Simulation summary

amorphous InGaZnO4 quenched at 270 K/ps, In atom (with a share of the trapped electrons; neighbours O at 2.14, 2.23, 2.24, 2.38 and 2.63 Å; nearest metal In at 2.80 Å; 5.23 Å from the defect) at an O vacancy holding one H (charge -1; as H on metal; the missing O was bonded to 2 In and 2 Ga; nearest metals Ga at 1.8 Å, Ga at 2.3 Å, In at 2.5 Å, Zn at 3.4 Å and In at 3.5 Å) by r2SCAN meta-GGA (remark: not checked against measurements; a learned potential made the glass; the structure isn't a minimum in HSE06; it may ionize in a larger cell; metals trap two of the electrons, and in HSE06 such forms are almost never as stable as charge +1; includes a lasting rearrangement of the glass; without the cell's charged background, about 0.2 eV higher per unit of positive charge; with the core hole its sign may differ) → initial-state In 1s binding-energy shift (relative to its element's mean in the defect-free film) 0.38 eV, initial-state In 1s binding-energy shift (relative to the same atom without the defect) -0.12 eV